Computed values

Formula & System & Theory & Remark & Infrared (IR) absorption intensity lost per simulation cell, as for one line of the same height [km/mol] \\
\hline
Q³ α-cristobalite SiO$_{2}$(101) surface (4.9 SiOH nm⁻²) & loss peak (mostly the O-H stretch of weakly hydrogen-bonded OH bonded to Si) in the infrared difference spectrum (after less before, reacting groups only, field normal to the surface, 20 cm-1 line width) of the step O-HfCl3* + tBuOH → O-HfCl2(OtBu)* + HCl (earlier: HfCl4 binds at O-H and loses Cl as HCl), computational cell 1.6 nm² in area & r2SCAN+rVV10 & not checked against measurements; the product may have lower forms & 2.7 \\